Simulation summary

## HfO4Zr (space group Pc), W-on-Hf substitution paired with a Hf vacancy, polar orthorhombic phase, Hf and Zr in alternate (001) planes, charge -1, spin 1/2, about C1 symmetry, nucleus: W with 7 O at 1.74 to 2.30 Å, part of the defect, 3.67 Å from the atom with the most spin
DD-PBE0 on HSE06 geometries results
remark: transition-metal guests' couplings missed their lab check; this charge is never the stable one; the PAW potential made test molecules' isotropic parts too large; the isotropic part lacks core polarization
isotropic hyperfine parameter a for ¹⁸³W: 0.07 MHz